With DFT-r2SCAN, we obtain for NbNi2Zn (P4/mmm) a principal component of the electric field gradient at the niobium site of -3.15 ×10²¹ V/m², a Nb-site field-gradient asymmetry parameter of 0.00, an absolute value of the nuclear quadrupole coupling constant of niobium of 24.4 MHz, a max. NQR freq. (Nb) of 4.07 MHz, a principal component of the electric field gradient at the nickel site of -0.66 ×10²¹ V/m² and a Ni-site field-gradient asymmetry parameter of 0.00. With r²SCAN+rVV10, we obtain for Ac2C2I (C2/c) a principal component of the electric field gradient at the actinium site of -11.1 ×10²¹ V/m², an Ac-site field-gradient asymmetry parameter of 0.26, a principal component of the electric field gradient at the carbon site of -3.72 ×10²¹ V/m², a C-site field-gradient asymmetry parameter of 0.57, a principal component of the electric field gradient at the iodine site of 9.02 ×10²¹ V/m² and an I-site field-gradient asymmetry parameter of 0.86. Calculations on TiRh3Ge2 (P6_3/mmc) with DFT-r2SCAN yield a principal component of the electric field gradient at the titanium site of -3.01 ×10²¹ V/m², a Ti-site field-gradient asymmetry parameter of 0.00, an absolute value of the nuclear quadrupole coupling constant of titanium of 18.0 MHz, a max. NQR freq. (Ti) of 3.85 MHz, a principal component of the electric field gradient at the germanium site of 9.74 ×10²¹ V/m² and a Ge-site field-gradient asymmetry parameter of 0.00. Calculations on ScTa2C3 (Immm) with DFT-r2SCAN yield a principal component of the electric field gradient at the scandium site of -1.54 ×10²¹ V/m², a Sc-site field-gradient asymmetry parameter of 0.45, an absolute value of the nuclear quadrupole coupling constant of scandium of 8.19 MHz, a max. NQR freq. (Sc) of 1.72 MHz, a principal component of the electric field gradient at the tantalum site of -3.36 ×10²¹ V/m² and a Ta-site field-gradient asymmetry parameter of 0.23. With DFT-r2SCAN, we obtain for Mn2AlC (R3m) a principal component of the electric field gradient at the aluminum site of -2.34 ×10²¹ V/m², an Al-site field-gradient asymmetry parameter of 0.00, an absolute value of the nuclear quadrupole coupling constant of aluminum of 8.30 MHz, a max. NQR freq. (Al) of 2.49 MHz, a principal component of the electric field gradient at the carbon site of 0.59 ×10²¹ V/m² and a C-site field-gradient asymmetry parameter of 0.00. Calculations on KNaSnS2 (C2/m) with r²SCAN+rVV10 yield a principal component of the electric field gradient at the potassium site of -0.90 ×10²¹ V/m², a K-site field-gradient asymmetry parameter of 0.44, an absolute value of the nuclear quadrupole coupling constant of potassium of 1.31 MHz, a max. NQR freq. (K) of 0.677 MHz, a principal component of the electric field gradient at the sodium site of 0.21 ×10²¹ V/m² and a Na-site field-gradient asymmetry parameter of 0.42. Calculations on C7H5I2O2Re (C2/m) with r²SCAN+rVV10 yield a principal component of the electric field gradient at the rhenium site of 46.0 ×10²¹ V/m², a Re-site field-gradient asymmetry parameter of 0.85, an absolute value of the nuclear quadrupole coupling constant of rhenium of 2158 MHz, a max. NQR freq. (Re) of 585 MHz, a principal component of the electric field gradient at the oxygen site of -0.61 ×10²¹ V/m² and an O-site field-gradient asymmetry parameter of 0.70. With DFT-r2SCAN, we obtain for Pd6Ag2BAs (R-3) a principal component of the electric field gradient at the arsenic site of 8.18 ×10²¹ V/m², an As-site field-gradient asymmetry parameter of 0.01, an absolute value of the nuclear quadrupole coupling constant of arsenic of 61.5 MHz and a max. NQR freq. (As) of 30.7 MHz. Calculations on Ca2ScAlS5 (Cmc21) with DFT-r2SCAN yield a principal component of the electric field gradient at the scandium site of 0.58 ×10²¹ V/m², a Sc-site field-gradient asymmetry parameter of 0.12, an absolute value of the nuclear quadrupole coupling constant of scandium of 3.10 MHz, a max. NQR freq. (Sc) of 0.664 MHz, a principal component of the electric field gradient at the aluminum site of -1.64 ×10²¹ V/m² and an Al-site field-gradient asymmetry parameter of 0.79. With DFT-r2SCAN, we obtain for K2PbP4O12 (I-4) a principal component of the electric field gradient at the potassium site of -2.17 ×10²¹ V/m², a K-site field-gradient asymmetry parameter of 0.12, an absolute value of the nuclear quadrupole coupling constant of potassium of 3.16 MHz, a max. NQR freq. (K) of 1.59 MHz, a principal component of the electric field gradient at the lead site of 0.60 ×10²¹ V/m² and a Pb-site field-gradient asymmetry parameter of 0.00. With DFT-r2SCAN, we obtain for HfMo2 (Fd-3m) a principal component of the electric field gradient at the hafnium site of 0.00 ×10²¹ V/m², a principal component of the electric field gradient at the molybdenum site of 1.05 ×10²¹ V/m², a Mo-site field-gradient asymmetry parameter of 0.00, an absolute value of the nuclear quadrupole coupling constant of molybdenum of 0.556 MHz and a max. NQR freq. (Mo) of 0.167 MHz. Calculations on Na3(CO3)2 (Pnnm) with DFT-r2SCAN yield a principal component of the electric field gradient at the carbon site of 3.18 ×10²¹ V/m² and a C-site field-gradient asymmetry parameter of 0.03. With r²SCAN+rVV10, we obtain for Cm2SiAt2 (P-3m1) a principal component of the electric field gradient at the silicon site of -0.38 ×10²¹ V/m², a Si-site field-gradient asymmetry parameter of 0.00, a principal component of the electric field gradient at the astatine site of 9.17 ×10²¹ V/m² and an At-site field-gradient asymmetry parameter of 0.00. Calculations on YAu4ZnAl2 (R-3m) with DFT-r2SCAN yield a principal component of the electric field gradient at the aluminum site of 1.56 ×10²¹ V/m², an Al-site field-gradient asymmetry parameter of 0.00, an absolute value of the nuclear quadrupole coupling constant of aluminum of 5.53 MHz and a max. NQR freq. (Al) of 1.66 MHz. Calculations on C4H14Cl2N2OV (C2/c) with r²SCAN+rVV10 yield a principal component of the electric field gradient at the nitrogen site of -6.20 ×10²¹ V/m², a N-site field-gradient asymmetry parameter of 0.39, an absolute value of the nuclear quadrupole coupling constant of nitrogen of 3.07 MHz, a max. NQR freq. (N) of 2.60 MHz, a principal component of the electric field gradient at the vanadium site of 6.89 ×10²¹ V/m² and a V-site field-gradient asymmetry parameter of 0.50. Calculations on La4In (I4/m) with DFT-r2SCAN yield a principal component of the electric field gradient at the lanthanum site of -11.7 ×10²¹ V/m², a La-site field-gradient asymmetry parameter of 0.33, an absolute value of the nuclear quadrupole coupling constant of lanthanum of 58.1 MHz, a max. NQR freq. (La) of 12.3 MHz, a principal component of the electric field gradient at the indium site of -0.41 ×10²¹ V/m² and an In-site field-gradient asymmetry parameter of 0.00.